Simulation summary

ordered Sc₀.₁₂₅Al₀.₈₇₅N (#8), substitutional strontium on the aluminum site, ordered alloy structure, 2a position with 4 bonds to N averaging 1.91 Å in the host, growth conditions minimizing the defect formation energy, μ − μ(element) = -0.75 eV for Sr and -2.23 eV for Al | r2SCAN with HSE06 band edges (remark: the host itself is unstable; the chemical potentials are unsure; not converged with the cell's size; not checked against measurements) | defect formation energy at the valence band maximum (q = -1): 5.08 eV | midgap formation energy: 2.41 eV
wurtzite AlN (P63mc), Be on Al's site next to S on N's site, in its lowest form at each charge | DD-r2SCAN (remark: not checked against measurements) | minimum principal component of the elastic dipole tensor for q = 0 (positive = expansive): 8.4 eV | intermediate eigenvalue of the elastic dipole tensor in charge state 0 (positive for lattice expansion): 8.5 eV | maximum eigenvalue of the elastic dipole tensor Pij for q = 0 (positive = expansive): 11.6 eV
O vacancy near the interface of SiO₂ deposited on the polar faces of GaN, 3.0 Å into the amorphous SiO2 from interface 1, the Ga face, (0001), of GaN against SiO2, total charge 0, reaction: among the atoms of Si-Si + a free H atom, a step that breaks Ga-O and forms Si-H | LC-ωPBE (remark: one path at one site in one model; the start was held apart, and is no minimum; not checked against measurements) | initial-state energy relative to the neutral site and a free H atom: -0.94 eV
ordered In₀.₇₅Al₀.₂₅As (#215), gold in an interstitial position, alloy with an ordered atomic arrangement | DD-RSH-CAM | shortest Au–As separation, defect charge +1: 2.57 Å
decomposition of Ta(CH₃)₃Cl₂* to Ta(CH₃)₃Cl* + Cl* over silicon-terminated TaSi₂(101̄2) with preadsorbed iodine (6.5 atoms/nm²), slab area 1.53 × 10⁻¹⁴ cm² per cell | rev-vdW-DF2 (remark: this method missed its lab check on clean surfaces' barriers; the surface itself rearranges; an adsorbed state may be short-lived; the saddle has no imaginary mode on a rigid slab; the layer rearranges into a higher form than its reference, and a lower one may exist; the search may have missed a lower arrangement of the layer; the saddle is mainly another motion than the bond's breaking) | activation barrier relative to the adsorbed reactant: 1.75 eV
hydroxyl-terminated α-Al₂O₃(0001) at a bridging OH coverage of 15.3 nm⁻², O atom (in CH3AlClO3; bonded to H and O; accepting an H bond from O, donating an H bond to Cl) of the adsorbed product of the step O-AlMeCl* + O3 → O-AlCl(CH2-OOOH)* (earlier: AlMe2Cl monomer binds at O-H and loses Me as CH4), adsorbate coverage of 0.73 per nm² | HSE06 ΔSCF on r2SCAN+rVV10 geometries (remark: its lab check passed, but had no case like this; the product may have lower forms; less sure, as electrons probably drifted into a level that the hole pulls down) | binding energy Eb of the oxygen 1s level with respect to the vacuum level of the surface without adsorbates (calibrated to one measured line): 537.34 eV | O 1s CLS relative to the substrate component: 3.18 eV
near-interface C dangling bond with three Si neighbours in SiO₂ on the polar 4H-SiC surfaces, 0.8 Å into the 4H-SiC from interface 2, the C face, (000-1), of 4H-SiC against SiO2, total charge 0, reaction: C-H + HF → C-F + H2 | RPBE + transition-state theory with a kT/h prefactor (remark: one path at one site in one model; an end point may not be fully relaxed; not checked against measurements) | log₁₀ of the forward reaction rate (s⁻¹) including zero-point energy at 125 °C: -49.8 | log₁₀ of the forward reaction rate (s⁻¹) including zero-point energy at 400 °C: -23.9 | log10 k_−1 (k_−1 in s⁻¹, reverse step, ZPE-corrected) at 125 °C: -25.6 | log10 k_−1 (k_−1 in s⁻¹, reverse step, ZPE-corrected) at 400 °C: -9.6
a single Zr adatom at a B step (with a triangular microfacet) of Zr(0001) | transition-state theory on PBEsol (remark: the same calculation in r2SCAN+rVV10 missed its lab check on barriers) | single-path rate of adatom descent at the step via the hopping mechanism at 25 °C: 5.3e-10 s⁻¹ | single-path rate of adatom descent at the step via the hopping mechanism at 100 °C: 1.1e-05 s⁻¹ | single-path rate of adatom descent at the step via the hopping mechanism at 250 °C: 0.87 s⁻¹ | single-path rate of adatom descent at the step via the hopping mechanism at 400 °C: 460 s⁻¹
aqueous-phase Ge-H oxidation of GeH₃-H by H₂O₂ with NH₃, 3 extra explicit H2O, preassociated etchant at 1 mol/L, concerted oxidation | ωB97M-V/SMD//B3LYP-D4 (remark: this method missed its lab check; probably too high, as this functional overestimates saddles with a long O-O bond) | electronic energy of the transition state relative to the separated reactants (Ge-O forms, H-O forms, Ge-H breaks, O-O breaks and H transfer): 122.6 kJ/mol
YAG (yttrium aluminum garnet) (#230), substitutional sodium on the yttrium site | DD-RSH-CAM (remark: a charge may not be stable; the host's gap may be too wide) | (+/2+) CTL above the VBM: 1.69 eV | (+/2+) CTL below the CBM: 6.39 eV | (0/+) CTL above the VBM: 1.79 eV | (0/+) CTL below the CBM: 6.29 eV
decomposition of CoCl₂* to CoCl* + Cl* over silicon-terminated CoSi₂(111) with preadsorbed iodine (6.3 atoms/nm²), slab area 1.12 × 10⁻¹⁴ cm² per cell | harmonic transition-state theory on RPBE//rev-vdW-DF2 (remark: the layer rearranges into a lower form than its reference; the layer has a lower arrangement that the search missed; the saddle has no imaginary mode on a rigid slab; counts from the reactant's rearranged layer; the top may be too high, as its layer is in a higher form than the reactant's) | log10 of the forward rate constant in s⁻¹ at 200 °C: 2.7 | log10 of the forward rate constant in s⁻¹ at 300 °C: 4.5 | log10 of the forward rate constant in s⁻¹ at 400 °C: 5.8
Cu(Me-amd) adsorbed on Al/Cu-terminated θ-CuAl2(101), Me-amd: N,N'-dimethylacetamidinate | optB88-vdW//rev-vdW-DF2 (remark: the same calculation in rev-vdW-DF2 missed its lab check on binding energies) | harmonic ΔG_ads at 200 °C, 10 Pa: -3.20 eV | harmonic ΔG_ads at 300 °C, 10 Pa: -2.89 eV | harmonic ΔG_ads at 400 °C, 10 Pa: -2.59 eV